[r2SCAN+rVV10] bare, unpassivated (100) MgO, Cl atom (bonded to Mg of the surface; accepting an H bond from O) of reacted HCl (split into Cl (on Mg) and H (on O)), surface concentration Γ = 0.71 nm⁻² (remark: other products may be lower): interatomic distance of the Cl-Mg bond (adsorbate to substrate) = 2.48 Å, H···acceptor distance of the hydrogen bond accepted from O = 1.92 Å, z − z(top heavy atom of the adsorbate-free surface) = 2.5 Å